First-principles data

[r²SCAN+rVV10 with HSE06 band edges] hafnium disulfide/bismuth oxyiodide vdW heterojunction (remark: this method failed a lab check: barrier for holes): valence band offset Ev(BiOI) − Ev(HfS2) = 0.0762 eV
[r²SCAN+rVV10 with HSE06 band edges] PtSTe on MoTe2 (remark: this method failed a lab check: barrier for holes): valence band offset Ev(MoTe2) − Ev(PtSTe) = -0.0892 eV